DFT results

crystal  symmetry  system  method  result
Sc₅PSe₄  #87  -1.6% uniaxial strain parallel to [100]  MACE-MPA-0 (machine-learned potential)  V/N 20.0 A^3/atom
CAsF5N2OSe2  P21/c  -  rVV10  computed smallest valence-to-conduction band gap at the same k-point 2.036 eV
NiPtAu₂Ag₄  #6  (001) in-plane biaxial strain of +3%  CHGNet 0.3.0 (machine-learned potential)  V/N 17.2 A^3/atom
SrPt₂SbGe  #129  -  r2SCAN  volumetric mass density 10.36 g/cc; mean nearest-neighbour (NN) spacing 2.718 angstrom; lattice parameter along the a axis 4.618 angstrom; c-axis lattice parameter 10.10 angstrom; mean bond length between the Sb site and its 4 nearest neighbours 2.728 angstrom